r2SCAN predicts that Y₂TiIr₄Ga₃ (P-4m2) has a number of electrons in occupied 4s states per Ga atom of 1.2, an occupied Ga 4s band centre relative to EF of -7.36 eV, a number of electrons in occupied 4p states per Ga atom of 2.4 and an occupied Ga 4p band centre relative to EF of -3.42 eV.
r2SCAN predicts that KLa2OsO6 (P21/c) has a cohesion energy calculated with SO coupling of 5.91 eV atom⁻¹.